Calculations on a F_O-Ca_Al pair in corundum (Al2O3) (charge +1, spin 1/2, about C1 symmetry, nucleus: Ca with 5 O at 2.07 to 2.30 Å and 1 F at 2.10 Å, part of the defect, 4.06 Å from the atom with the most spin) with r2SCAN on HSE06 geometries (remark: the sign means little, as η is near 1) yield a ⁴³Ca nuclear quadrupole coupling constant of 3.45 MHz.